compound & symmetry & system & theory & remark & result \\
\hline
B6 Dy2 Ni3 & Cmmm & - & r2SCAN meta-GGA & 4f moments left out; the magnetic order is undecided & largest local moment 0.29 μ_B; spontaneous magnetization 0.05 T; absolute value of the spin polarization at E$_{F}$ 17 %; energy change from FM to the most stable non-FM ordering 4 meV per magnetic atom \\
Bi1 O7 Pb1 Re1 & R$\bar{3}$ & - & HSE06 hybrid DFT & - & theoretical minimum vertical gap between the valence and conduction bands 2.56 eV \\
Ac1 N2 Th1 & R$\bar{3}$m & (10$\bar{1}$7) face & r2SCAN meta-GGA & - & work function Φ 2.33 eV \\
Cr1 Fe1 K4 O8 & P2$_{1}$/m & neutral oxygen-site vacancy & r2SCAN meta-GGA & - & total magnetic moment change ΔM upon vacancy formation 0.00 μ_B \\
C1 I1 La1 & C2/m & - & vdW-DF-cx & - & mean atomic volume 27.8 Å3/atom \\
CsIr2Pt2Ga4 & P4/mmm & - & r2SCAN+rVV10 & - & net spin moment 0.00 μB per atom \\
Cu–0.23 at.% Zr alloy (60 nm grain size, Σ5(310) GBs) & - & - & PBE segregation energy in McLean's isotherm & - & intragranular solute concentration 0.039 at% \\
Cu2 O9 Si2 Zn4 & Cmc2$_{1}$ & - & HSE06 hybrid DFT & - & theoretical E$_{g}$ 2.52 eV \\
O3-NaTiO$_{2}$ & R$\bar{3}$m & - & DFT (PBE) & - & net spin moment 0.00 μB per atom \\
CdTe containing 10^17.75 Na atoms/cm³, grown at 1000 °C and anion richness 0.2 (0 = anion-poor, 1 = anion-rich) & - & - & VASP (PBEsol) & - & log₁₀ of the valence-band hole concentration in cm⁻³ 14.21; decimal logarithm of the compensation charge density in cm⁻³ 17.69; log10 of the solubility limit in cm⁻³ 20.75; chemical-potential supersaturation -0.683 eV \\
Ge2 S2 Se1 Te1 & C2 & - & r2SCAN+rVV10 & - & density 4.22 g/cc; E$_{hull}$ (compound itself excluded from the hull) 20 meV atom⁻¹; cohesive energy 3.51 eV atom⁻¹ \\
Ga$_{3}$InAs$_{4}$ structure under an imposed strain of −1.2% & - & - & golden rule with model ε(q) on k·p from HSE with spin-orbit coupling, exact exchange interpolated by composition & - & log10 of the direct Auger recombination coefficient for electrons -29.14 cm⁶/s; log₁₀ of the direct h-h-e Auger–Meitner coefficient C$_{p}$ -28.89 cm⁶/s \\